First-principles data

Task: estimate the HSE06 result for the complex formed by the O self-interstitial and substitutional Hf on the La site in hexagonal lanthanum(III) oxide (charge 0, spin 1/2, about Cs symmetry, nucleus: La with 7 O at 2.37 to 2.72 Å, 2.42 Å from the atom with the most spin) (remark: this charge is never the stable one; the isotropic part lacks core polarization).
Answer: smallest-magnitude principal value of the ¹³⁹La hyperfine tensor 41.2 MHz, middle eigenvalue of the ¹³⁹La hyperfine interaction tensor (ordered by absolute value) 41.4 MHz and ¹³⁹La A-tensor principal component (largest in magnitude) 105 MHz